crystal, space group, system, theory, result
Mg3Hf2TiIr3Al3, Imm2, +0.75% biaxial strain in the (001) plane, DD-PBE0, calculated lowest direct band-gap energy E_dir 1.531 eV
MgAg2SiSe4, I-42m, +3% [001] uniaxial strain, HSE06 hybrid DFT, frequency of the lowest Γ-point optical mode (negative values denote imaginary frequencies) 43.97 cm⁻¹